Simulation summary

Crystal & Symmetry & System & Functional & on-site IFC of H (softest axis) [eV/Å²] & Intermediate principal on-site spring constant k_mid of hydrogen [eV/Å²] & H self-force constant along the stiffest principal axis [eV/Å²] \\
\hline
zinc-blende GaSb & F-43m & interstitial H, charge -1 & r²SCAN & 1.6 & 1.6 & 10.2 \\
zinc-blende ZnSe & F4̄3m & H substituting for Se, charge +1, H relaxed off the site & GGA-PBEsol & 1.2 & 2.1 & 5.4 \\